Calculated properties

r2SCAN with HSE06 band edges gives F on O's site in Lu3AlO6 (space group Cmc21) (site 8b at 0.16 0.02 0.27, in the growth that favours it most) (remark: further charges may be stable) a formation energy with Fermi level at valence band top (charge +1) of -3.73 eV and a formation energy with Fermi level at valence band top (charge -1) of 7.21 eV.